Calculated properties

1. SiHCl3* → SiCl3* + H* step on IrSi(011) with Si termination, axes b < a < c, and 5.1 F per nm² preadsorbed, 1.57 nm² of surface per periodic cell: rev-vdW-DF2 (remark: this method missed its lab check on clean surfaces' barriers; any barrier to entering the layer is left out) ETS relative to the gas-phase reactant -0.11 eV
2. amorphous In-Ga oxide (In:Ga = 1:2), Ga atom (bonded to 5 O; 3.07 Å from the defect) at interstitial H (charge -1; as H on metal; nearest metals Ga at 1.6 Å, Ga at 2.2 Å, Ga at 2.6 Å, In at 2.8 Å and Ga at 3.1 Å): r2SCAN (remark: such values missed their lab check; a learned potential made the glass; usually not the lowest form at this charge) NQCC C_Q for Ga-71 -14.9 MHz, electric-field-gradient (EFG) asymmetry η 0.61
3. reaction Zr(N(CH3)2)4* + H* → Zr(N(CH3)2)3* + HN(CH3)2* on Al-terminated D023-ZrAl3(110): harmonic transition-state theory on RPBE//rev-vdW-DF2 log10 of the forward rate constant in s⁻¹ at 200 °C, per site at unit coverages 0.0, log10 of the forward rate constant in s⁻¹ at 300 °C, per site at unit coverages 2.4, log10 of the forward rate constant in s⁻¹ at 400 °C, per site at unit coverages 4.0, log10 of the reverse rate constant in s⁻¹ at 300 °C, per site at unit coverages -5.2
4. P21/c-phase HfO2 with 6.25% of cation sites Al, 6.25% of cation sites Gd and 3.12% of O sites vacant to compensate charge, zero external stress, random alloy modelled by one Hf28Al2Gd2O62 SQS: r2SCAN+rVV10 (remark: not checked against measurements) direction-averaged optical permittivity 4.41
5. amorphous phase of In-Ga-Zn-O with 5:1:6 cation stoichiometry, O atom (bonded to 1 In and 3 Zn; 3.27 Å from the defect) at interstitial H (charge -1; as H on metal; nearest metals Zn at 1.6 Å, In at 2.0 Å, In at 3.3 Å, In at 3.3 Å and Zn at 3.4 Å): HSE06 on r2SCAN geometries (remark: such values missed their lab check; a learned potential made the glass; usually not the lowest form at this charge) ¹⁷O quadrupole coupling C_Q (eQV_zz/h) 2.27 MHz
6. otherwise hydrogen-terminated diamond(110), reaction H(g) + CH3* → CH4(g) (abstraction by a radical) at a surface C atom, neighbouring C atom carrying H, lateral cell area 1.07 nm²: ωB97M-V//r2SCAN+rVV10 with a CCSD(T) cluster correction (remark: not checked against measurements) binding energy before reaction (negative if bound) -0.01 eV, reaction energy from separated reactants to separated products -1.66 eV, pre-desorption reaction energy, from separated reactants to adsorbed products -1.84 eV, E_des of the gaseous product 0.18 eV
7. P vacancy near the HfO2/In-terminated InP(001) interface, 8.0 Å deep in InP, measured from interface 1 (upper cation-terminated (001) face of InP against HfO2), 4 In neighbours: r2SCAN (remark: one site in one model; the same calculation in HSE06 missed its lab check) effective correlation energy U_eff at charge state -1 0.83 eV
8. zircon (ZrSiO4), pair made of a H interstitial defect and F at the O position (H_i–F_O), charge -1, spin 1/2, about C1 symmetry, nucleus: O with 1 Si at 1.61 Å and 2 Zr at 2.19 Å, 2.19 Å from the atom with the most spin, the lower in isotropic coupling's size of 2 such: r2SCAN on HSE06 geometries (remark: the sign means little, as η is near 1) ¹⁷O quadrupole coupling constant -2.61 MHz
9. corundum (Al2O3), pair made of C at the O position and C at the O position (C_O–C_O), charge +1, spin 1/2, about C1 symmetry, nucleus: Al with 5 O at 1.84 to 2.02 Å and 1 C at 2.10 Å, 3.0 Å from the atom with the most spin: r2SCAN on HSE06 geometries (remark: the isotropic part lacks core polarization) a_iso(²⁷Al) 165 MHz, ²⁷Al anisotropic hyperfine constant b (A∥ = a + 2b) 11.2 MHz
10. rearranged amorphous InGaZnO4 with OH, then modified by adding 1.7 HCl per nm², recoil ejection of GaCl from the surface, center-of-mass impulse on GaCl along the outward normal, with its Ga atom 1.71 Å below the highest atom and 3 Ga-O bonds to the substrate, cell area 1.16 nm², T = 0 K: HSE06 on r2SCAN geometries (remark: not checked against measurements; a learned potential made the glass) frozen-geometry removal energy E_rem of neutral GaCl 8.64 eV
11. Cu (space group #225), Mo-Ti complex formed by replacing two Cu atoms with one Mo and one Ti, 2.49 Å pair in a 108-site cell, parent sites 2.53 Å apart, 4 host atoms common to both first shells: RPBE on rescaled r2SCAN geometries (remark: the same calculation in r2SCAN missed its lab check on indium's pairs in Cu and Ag; the interaction reaches far, so further shells and periodic images may matter) binding energy (positive for attraction) 0.517 eV
12. ZrSi2 (space group #63), V_Zr–Ar complex: r2SCAN (remark: not checked against measurements) log₁₀ cv for 50% Ar trapping at 100 °C (cv in vacancies per host atom) -45.1, log₁₀ cv for 50% Ar trapping at 400 °C (cv in vacancies per host atom) -24.9, log₁₀ cv for 50% Ar trapping at 800 °C (cv in vacancies per host atom) -15.5
13. TaCl5 adsorbed on an aluminum-terminated Al3Ta(110) slab precovered with 17.2 hydrogen atoms per nm², 1.4 nm² of surface per periodic cell: r2SCAN+rVV10//rev-vdW-DF2 (remark: the same calculation in rev-vdW-DF2 missed its lab check on clean surfaces; the surface itself rearranges; it may split as it lands; the search may have missed a lower arrangement of the layer; may include a further rebuilding of the surface; it binds differently on the clean surface) ΔΔE_ads vs. clean surface (positive = weaker binding) 0.76 eV
14. Hf-site Sc in free-standing 1T-HfS2 single layer: HSE06 (remark: depends on the cell's size; such values missed their lab check) (+1/0) charge transition level above the VBM 0.16 eV, (+1/0) charge transition level below the CBM 2.02 eV, charge-state transition energy E(+1/0) on the absolute vacuum scale -6.89 eV
15. amorphous phase of In-Ga-Zn-O with 1:2:1 cation stoichiometry, O atom (bonded to 1 In and 2 Ga; 3.58 Å from the defect) at an O vacancy holding one H (charge +1; as H on metal; the missing O was bonded to 1 In, 1 Ga and 1 Zn; nearest metals Zn at 2.0 Å, Ga at 2.0 Å, In at 2.9 Å, Ga at 3.1 Å and Ga at 3.2 Å): r2SCAN (remark: such values missed their lab check; a learned potential made the glass; the sign means little, as η is near 1) ¹⁷O quadrupole coupling C_Q (eQV_zz/h) -3.77 MHz, electric-field-gradient (EFG) asymmetry η 0.93
16. Ti2CN (space group #141), Ni at the Ti position (Ni_Ti), alloy with an ordered atomic arrangement: PBEsol on r2SCAN geometries (remark: not checked against measurements) Ni impurity formation energy, referenced to bulk Ni and bulk Ti 5.16 eV